Calculated properties

At the r²SCAN level, cubic Co4Al3Ge (cobalt aluminum germanide) (Im-3m) shows a formation energy per atom of -0.41 eV/atom.

According to r²SCAN, an orthorhombic Na2Sr5Ca4Sn3O4(110) slab (Cmmm) (remark: on (110), N next to Ca and Sr, H to O) has a r²SCAN co-adsorption energy of adjacent NH3 fragments of -0.83 eV.

According to r2SCAN+rVV10, GaAl2Se2S2 (P-3m1) has a formation energy per atom of -0.98 eV/atom.

At the r²SCAN level, orthorhombic ReFeP (rhenium iron phosphide) (Pnma) shows a ρ of 13.01 g/cm3, a decomposition energy (negative if stable) of 51 meV atom⁻¹, a cohesion energy of 5.46 eV/atom and a Fermi-level density of states of 0.26 per eV per atom.